First-principles data

## ordered Mg0.25Zn0.75S0.75Se0.25 (R3m), +1% uniaxial strain along [1-100]
PBE+D3(BJ) results
effective mass of electrons: 0.17 m_e

## sodium palladium carbide Na2PdC2 (P-3m1), +2% biaxial strain in the (0001) plane
GLLB-SC results
effective mass of electrons: 0.31 m_e

## ordered SnS1.25Se0.75 (P3m1)
PBE+D3(BJ) results
effective mass of electrons: 0.32 m_e

## scandium gallium indium nitride ScGa2In3N6 (C2/m), +2% uniaxial strain along [001]
DFT-r2SCAN results
effective mass of electrons: 0.15 m_e

## α-Sr3P2O8
DFT-r2SCAN results
effective mass of electrons: 0.46 m_e

## ordered In0.5Al0.5N (P-6m2)
DFT-PBE results
effective mass of electrons: 0.13 m_e

## perovskite SrTaNO2, +3% biaxial strain in the (100) plane
DFT-PBEsol results
effective mass of electrons: 0.45 m_e

## Cd4PTe2Br (Pmm2), +2.4% uniaxial strain along [100], other dimensions held
DFT-PBE results
effective mass of electrons: 0.07 m_e

## ordered Ge0.5Si2.5N4 (Pm), +3% biaxial strain in the (001) plane
GFN1-xTB (tight binding) results
effective mass of electrons: 1.04 m_e

## ordered CsTlI1.5Cl1.5 (R3m)
DFT-PBEsol results
effective mass of electrons: 0.24 m_e

## cesium lead fluoride CsPbF3 (Pm-3m), on the lattice of CsCaF3
WC results
effective mass of electrons: 0.30 m_e

## ordered Hf0.75Zr0.25O2 (P-1)
WC results
effective mass of electrons: 0.88 m_e

## InGaAlP3 (Cm)
RPBE+D3 results
effective mass of electrons: 0.13 m_e

## lanthanum scandium gallium oxide LaScGa2O6 (I-42m)
r2SCAN+rVV10 results
effective mass of electrons: 1.49 m_e

## strontium scandium niobium oxide Sr2ScNbO6 (Pmm2)
DFT-PBE results
remark: doubtful
effective mass of electrons: 1.30 m_e

## ordered Si0.5Ge0.5O2 (P21), -1.5% biaxial strain in the (001) plane
RPBE results
effective mass of electrons: 0.56 m_e

## LiBO2 (P21/c), -1.5% biaxial strain in the (001) plane
DFT-r2SCAN results
effective mass of electrons: 0.63 m_e

## lithium titanium tungsten oxide Li2TiWO6 (R3)
mBJ results
remark: doubtful
effective mass of electrons: 1.74 m_e

## WMo3S6Te2 (Imm2), -3% biaxial strain in the (010) plane
r2SCAN+rVV10 results
remark: doubtful: the gap is so narrow that the bands may be inverted
effective mass of electrons: 0.47 m_e

## CdMnSe2 (Pm)
LDA (VWN) results
effective mass of electrons: 0.13 m_e

## barium aluminum hafnium oxide BaAl2HfO6 (P4/mmm), at 5 GPa
revTPSS results
effective mass of electrons: 0.51 m_e

## Ge2 N2 O1 (Cmc21), +1.5% biaxial strain in the (001) plane
DFT-PBE results
effective mass of electrons: 0.30 m_e

## sodium gold rhenium oxide NaAuRe2O8 (I-4)
PBE+U results
effective mass of electrons: 0.74 m_e

## scandium indium aluminum nitride Sc3InAl2N6 (Cm), +1.5% biaxial strain in the (001) plane, other dimensions held
DFT-PBE results
effective mass of electrons: 0.50 m_e

## Mg2 Pb1 Se1 Te2 (Cm)
DFT-r2SCAN results
effective mass of electrons: 0.59 m_e

## Ca1 O6 Sb2 (P-31m), on the lattice of PbSb2O6
DFT-PBE results
effective mass of electrons: 0.40 m_e

## ordered GaP0.2As0.8 (R3m), +1.5% biaxial strain in the (0001) plane
DFT-PBEsol results
effective mass of electrons: 0.03 m_e

## ordered AlP0.5As0.5 (R3m)
r2SCAN+D4 results
effective mass of electrons: 0.32 m_e

## Lu3 N1 Te3 (P-62m)
DFT-r2SCAN results
remark: doubtful: the gap is so narrow that the bands may be inverted
effective mass of electrons: 0.24 m_e

## RbCaBr2I (Pmma)
DFT-PBE results
effective mass of electrons: 0.35 m_e

## ordered MoS0.5Se1.5 (P3m1), +1.2% uniaxial strain along [0001]
PBE+D3(BJ) results
effective mass of electrons: 0.66 m_e

## cadmium scandium telluride CdSc2Te4 (I-4), -4.5% uniaxial strain along [001], other dimensions held
DFT-r2SCAN results
effective mass of electrons: 0.89 m_e